optB86b-vdW run on GaInO₃ (No. 12) (remark: doubtful: it includes the strain energy of another functional's geometry) finished: formation energy = -1.81 eV per atom
r2SCAN meta-GGA run on YScAl2O6 (P21/c) finished: formation energy = -3.42 eV per atom
DFT-LDA run on α-quartz germanium dioxide (remark: doubtful: it includes the strain energy of another functional's geometry) finished: formation energy = -1.90 eV per atom [measured: formation enthalpy = -131.7 kcal/mol, or -1.904 eV/atom (quartz type)]
DFT (PBEsol) run on Sc₅Al₂Sb₇ (No. 12) finished: formation energy = -0.61 eV per atom
SevenNet-0 (machine-learned potential) run on ErNbC₂ (No. 166) finished: formation energy = -0.56 eV per atom
DFT-LDA run on Nb₂Ru₃Ag (No. 166) finished: formation energy = 0.28 eV per atom
DFT (PBEsol) run on SnSi₂O₆ (No. 5) finished: formation energy = -2.33 eV per atom
vdW-DF2 run on TaNbCN (P-6) (remark: doubtful: it includes the strain energy of another functional's geometry) finished: formation energy = -0.76 eV per atom
revPBE run on ordered Sn₀.₂₅Si₀.₂₅Ge₀.₅ (No. 115) finished: formation energy = 0.08 eV per atom
DFT (PBE) run on Sn3S4Se2, sheet finished: formation energy = -0.31 eV per atom
PBE+U run on RbNa₂FeF₅ (No. 127) finished: formation energy = -2.74 eV per atom
DFT (PBEsol) run on Hf₃V₃C₄ (No. 156) finished: formation energy = -0.52 eV per atom